First-principles data

| Crystal | Space group | Method | Volume [Å³ per atom] |
|---|---|---|---|
| CaB2C2 | #127 | r²SCAN | 10.7 |
| Cs2HgPdF6 | P4/mmm | r²SCAN | 18.0 |